Calculated properties

Mn6NiBi2 (space group P-62m) by PBEsol (remark: not the ground state) => total magnetic moment per atom 2.3 μ_B/atom